Calculated properties

When interstitial Cd in amorphous SiO$_{2}$ (0 charge state, average over supercells) is calculated with r2SCAN meta-GGA (remark: a learned potential made the glass), the Bader charge of Cd in the initial-state minimum before the hop is 0.10 e, the total magnetic moment in the initial state of migration is 0 μ_B, the Cd nearest-neighbor distance before migration is 3.40 Å and the distortion energy of the amorphous matrix in the initial state of migration is 0.01 eV.
When Cd interstitial in hydrogenated amorphous silicon carbonitride (a-SiCN:H, 39 at.% H) (0 charge state, average over supercells) is calculated with r2SCAN meta-GGA (remark: the glass is a bond-switching model), the Bader charge of Cd in the initial-state minimum before the hop is 0.17 e, the total magnetic moment in the initial state of migration is 0 μ_B, the Cd nearest-neighbor distance before migration is 2.61 Å and the distortion energy of the amorphous matrix in the initial state of migration is 0.73 eV.
We ran r2SCAN meta-GGA on an extra Cd atom in organosilicate glass (SiCOH) with two methyl groups to three Si (charge 0, mean over cells' lowest sites) (remark: the glass is a bond-switching model) and found that its net atomic charge of Cd from Bader analysis is 0.09 e and its spin moment of the whole cell (N↑ − N↓) is 0 μ_B.
When one Cd atom on free-standing pristine monolayer 1H-TaS2 (where it lands) is calculated with rev-vdW-DF2, the net atomic charge of Cd from Bader analysis is 0.53 e, the Hirshfeld-partitioned spin magnetization on Cd is 0.00 μ_B, the spin moment of the whole cell (N↑ − N↓) is 0 μ_B and the shortest Cd-S distance is 2.81 Å.
We ran r2SCAN meta-GGA on decohesion at a (111) layer of cadmium atoms substituting for aluminum in cubic Al (aluminum) (space group Fm-3m, no. 225) (3.63 Cd atoms/nm² (1 per 4 primitive in-plane cells), charge-neutral supercell, cleavage plane between atomic layers 2.30 Å apart, Cd in the crystal prior to cleavage) and found that its q$_{Bader}$(Cd) is -0.82 e, its minimum Cd-Al distance is 2.82 Å and its dilation normal to the plane of the sheet is 0.14 Å.
When an extra Cd atom in amorphous Al2O3 (charge 0, mean over cells' lowest sites) is calculated with r2SCAN meta-GGA (remark: a learned potential made the glass), the net atomic charge of Cd from Bader analysis is 0.14 e and the spin moment of the whole cell (N↑ − N↓) is 0 μ_B.
We ran r2SCAN+rVV10 on free-standing h-BN monolayer with one B vacancy, the 3 atoms bordering it swapped for O, plus one Cd adatom (relaxed adsorption geometry) and found that its net atomic charge of Cd from Bader analysis is 0.04 e, its Hirshfeld-partitioned spin magnetization on Cd is 0.00 μ_B, its spin moment of the whole cell (N↑ − N↓) is 0 μ_B and its shortest Cd-O distance is 3.24 Å.
When substitutional Cd solute on the Ru site at a coherent (10-12) twin boundary in hexagonal Ru (ruthenium) (space group P6$_{3}$/mmc, no. 194) is calculated with r2SCAN meta-GGA, the Q$_{Bader}$ of Cd on the tighter site of the fault plane is 0.20 e, the shortest Cd–neighbor bond length on the tighter site in the fault plane is 2.607 Å, the net atomic charge of Cd from Bader analysis, far from the fault is 0.26 e, the distance between Cd and its closest neighboring atom, far from the fault is 2.716 Å and the V$_{rel}$ (far from the fault) is 4.8 Å^3.
When Cd substituting for Al at the I2 intrinsic stacking fault on (0001) in hexagonal AlN (aluminum nitride) (space group P6$_{3}$mc, no. 186) (net charge -1 e) is calculated with r2SCAN meta-GGA, the Q$_{Bader}$(Cd), site nearest the fault plane is 0.93 e, the d$_{min}$(Cd–X) at the site nearest the fault plane, X = any neighboring atom is 2.159 Å, the net atomic charge of Cd from Bader analysis, far from the fault is 0.97 e and the distance between Cd and its closest neighboring atom, far from the fault is 2.164 Å.
We ran r2SCAN+rVV10 on one Cd atom on a free-standing trigonal-prismatic (1H) WSe$_{2}$ monolayer missing one Se atom from its upper face (at its adsorption site for approach from above) and found that its net atomic charge of Cd from Bader analysis is 0.38 e, its Hirshfeld-partitioned spin magnetization on Cd is 0.17 μ_B, its spin moment of the whole cell (N↑ − N↓) is 2 μ_B and its shortest Cd-W distance is 2.82 Å.
When Cd on Au's site at the intrinsic stacking fault on (111) in Au (space group Fm-3m) is calculated with r2SCAN (VASP), the Q$_{Bader}$(Cd), site nearest the fault plane is 0.7 e, the distance from Cd on the site closest to the fault plane to its nearest Au neighbor is 2.922 Å, the Cd off-site displacement (site nearest the fault plane) is 0.01 Å, the net atomic charge of Cd from Bader analysis, far from the fault is 0.7 e, the minimum Cd–Au distance far from the fault plane is 2.922 Å and the distance of the Cd atom from its ideal site in the bulk-like region far from the fault is 0.00 Å.
When an extra Cd atom in OSG (SiCOH) in which one quarter of the bridges are CH$_{2}$ (charge state 0, averaged over the lowest-energy site in each cell) is calculated with r2SCAN meta-GGA (remark: the glass is a bond-switching model), the net atomic charge of Cd from Bader analysis is 0.08 e and the spin moment of the whole cell (N↑ − N↓) is 0 μ_B.